First-principles data

Compound, System, Theory, Remark, Result
"Cu(100), with half a layer of Cl in fourfold hollows (c(2×2))", "reaction Cl* + BuSH → SBu* + HCl (BuSH = butanethiol), slab cell with a surface area of 1.01 nm²", rev-vdW-DF2//r2SCAN+rVV10, not checked against measurements, "reaction energy before product desorption, relative to the separated reactants -0.08 eV; reaction energy between isolated reactants and isolated products 0.20 eV; E(separated products) − E(separated reactants), with the surface annealed 0.09 eV; gaseous product desorption energy 0.27 eV"
F_i in amorphous InGaZnO₄ with a low mass density of 5.24 g/cm³, "site of a threefold-coordinated fluoride anion at charge -1, F bound to Ga at 1.96 Å and In at 2.38 and 2.54 Å, EF at the bottom of the conduction band, with respect to ½F₂", r2SCAN meta-GGA, a learned potential made the glass; not checked against measurements; one site in one model, energy required to form the defect in charge state -1 -3.29 eV